Computed values

a Fe₂Ni(100) slab (C2/m) (18.4 Å thick) was studied in PET-OMat-S (machine-learned potential), where its surface energy σ equals 2.06 J/m².
a BaCdPF(100) slab (P4/nmm) (6.6 Å thick) was studied in PBE, where its surface energy σ equals 0.63 J/m².
The (110) surface of Ti3Nb2N5 (I4/mmm) (4.3 Å film) was studied in PBEsol, where its surface energy σ equals 1.45 J/m².
The (010) surface of Na2Zn2S3 (P21/c) (3.5 Å film) was studied in PBE (remark: doubtful: it includes the strain energy of another functional's geometry), where its surface energy σ equals 0.32 J/m².
an Al₃BiAsSb(112̄0) slab (P3m1) (4.3 Å thick) was studied in PBEsol, where its surface energy σ equals 0.48 J/m².
Within PW91, an In₆Al(100) slab (C2/m) (17.5 Å thick) (remark: doubtful: it includes the strain energy of another functional's geometry) is found to have a surface energy σ of 0.32 J/m².
an InGaSb₂(112̄0) slab (P3m1) (9.1 Å thick) was studied in PBEsol (remark: doubtful: it includes the strain energy of another functional's geometry), where its surface energy σ equals 0.40 J/m².
Within SevenNet-0 (machine-learned potential), the (110) surface of ScTaMnCo (P4mm) (6.5 Å film) is found to have a surface energy σ of 1.80 J/m².
Within SevenNet-0 (machine-learned potential), a TiSnO₄(100) slab (I4̄m2) (7.6 Å thick) is found to have a surface energy σ of 0.57 J/m².
a C40 niobium disilicide(0001) slab (P6₄22) (13.1 Å thick) was studied in PBEsol, where its surface energy σ equals 2.52 J/m².
a hafnium nitride(101̄0) slab (P6₃/mmc) (10.8 Å thick) was studied in SevenNet-0 (machine-learned potential), where its surface energy σ equals 1.94 J/m².
Within SCAN, a β-sodium aluminate(010) slab (3.5 Å thick) (remark: doubtful: it includes the strain energy of another functional's geometry) is found to have a surface energy σ of 1.55 J/m².
Within LDA, a fluorite-type lanthanum dihydride(110) slab (9.9 Å thick) (remark: doubtful: it includes the strain energy of another functional's geometry) is found to have a surface energy σ of 1.04 J/m².
a Mg₂CdO₃(101̄0) slab (P3̄m1) (10.8 Å thick) was studied in PBE, where its surface energy σ equals 2.13 J/m².
Within PBEsol, a NaLiAl₂O₄(010) slab (C2/m) (4.3 Å thick) is found to have a surface energy σ of 1.94 J/m².
Within PBE, a marcasite lithium superoxide(001) slab (Pnnm) (6.6 Å thick) is found to have a surface energy σ of 0.36 J/m².
The (001) surface of rock-salt BaSe (Fm-3m) (6.7 Å film) was studied in r²SCAN+D3(BJ), where its surface energy σ equals 0.41 J/m².
a fcc calcium(110) slab (Fm3̄m) (9.6 Å thick) was studied in PBE+D3(BJ) (remark: doubtful: it includes the strain energy of another functional's geometry), where its surface energy σ equals 0.67 J/m².
Within r²SCAN+D3(BJ), an InGaN₂(010) slab (Cm) (5.0 Å thick) (remark: doubtful: it includes the strain energy of another functional's geometry) is found to have a surface energy σ of 1.87 J/m².
Within revPBE, the (001) surface of Au (Fm-3m) (22.4 Å film) (remark: doubtful: it includes the strain energy of another functional's geometry) is found to have a surface energy σ of 0.57 J/m². In the lab, Au (Fm-3m) shows a mean surface energy of 1.4 J/m² (solid-vapor).
Within rigid-ion Morse (force field), the (001) surface of Ba2TiO4 (I4/mmm) (6.7 Å film) is found to have a surface energy σ of 0.63 J/m².
Within PBE, a Mg₃CdO₄(010) slab (C2/m) (6.2 Å thick) is found to have a surface energy σ of 1.64 J/m².
a Hf₄TiC₅(100) slab (C2/m) (13.9 Å thick) was studied in PBEsol, where its surface energy σ equals 4.29 J/m².
Within PBEsol, a LiBiI₄(110) slab (Imma) (6.3 Å thick) is found to have a surface energy σ of 0.19 J/m².
The (10-10) surface of ZrV2N3 (P-3m1) (10.4 Å film) was studied in PBE (remark: doubtful: it includes the strain energy of another functional's geometry), where its surface energy σ equals 1.81 J/m².
Within PW91, a rutile manganese dioxide(001) slab (5.7 Å thick) (remark: not the ground state; doubtful: it includes the strain energy of another functional's geometry) is found to have a surface energy σ of 1.47 J/m².
a TlIn₂P₃(112̄0) slab (P3m1) (4.2 Å thick) was studied in MACE-MPA-0 (machine-learned potential), where its surface energy σ equals 0.42 J/m².
The (001) surface of ScBN2 (C2/m) (9.8 Å film) was studied in PBE, where its surface energy σ equals 0.46 J/m².
The (11-20) surface of alpha-Ta2C (P-3m1) (7.7 Å film) was studied in PET-OMat-S (machine-learned potential), where its surface energy σ equals 3.29 J/m².
The (11-20) surface of MgZn3S2Se2 (P3m1) (8.0 Å film) was studied in PET-OMAD-S+D3(BJ) (machine-learned potential), where its surface energy σ equals 0.64 J/m².
Within PET-MAD-S 1.6 (machine-learned potential), a Ti₂HfCN₂(110) slab (I4/mmm) (8.9 Å thick) is found to have a surface energy σ of 1.38 J/m².
a SnGe₂SeTe₂(112̄0) slab (P3m1) (4.2 Å thick) was studied in PBE, where its surface energy σ equals 0.17 J/m².